First-principles data

When ordered MgAl1.5In0.5Te4 in No. 6 is calculated with HSE, the mean bond length at the Al site for 4-fold coordination is 2.661 Å and the mean bond length at the In site for 4-fold coordination is 2.808 Å.